Calculated properties

According to PET-OMat-S (machine-learned potential), Ga3InN6Sb2 [P31m] has a Hill-averaged shear modulus G_H of 23.30 GPa, a Hill Young's modulus E_H of 64.93 GPa, a second-order elastic constant C11 of 217.2 GPa, a second-order elastic constant C12 of 66.45 GPa, a second-order elastic constant C13 of 46.72 GPa and a second-order elastic constant C33 of 171.7 GPa.
At the PET-MAD-S 1.6 (machine-learned potential) level, GeSnTe2 [R3m] (+2% biaxial strain in the (0001) plane, other dimensions held) shows a total energy per atom referenced to zero strain of 5.899 meV atom⁻¹ and a mean in-plane stress (negative in compression) of 1.493 GPa.
At the LDA level, Mo3Ru3P2 [Pm] (at 6 GPa) shows a density of states within about 0.2 eV of the Fermi energy of 0.776 states/eV per atom.
According to PET-OMat-S (machine-learned potential), Mg3N4Sr3 [P2/m] (on the lattice of Ca3Mg3N4) has a Hill-averaged shear modulus G_H of 37.40 GPa, a Hill Young's modulus E_H of 100.9 GPa, a Poisson's ratio (Voigt–Reuss–Hill average) of 0.349, a v_L (polycrystal) of 6.326 km s⁻¹, a speed of sound (shear waves, polycrystal) of 3.050 km s⁻¹ and a Debye temperature derived from elastic moduli of 403.6 K.